According to r2SCAN+U, Ba$_{2}$Ni(OH)$_{6}$ in P2$_{1}$/c has an avg. on-site spring constant k of Ba of 116 N/m, an avg. on-site spring constant k of Ni of 180 N/m, an avg. on-site spring constant k of O of 336 N/m and an avg. on-site spring constant k of H of 276 N/m.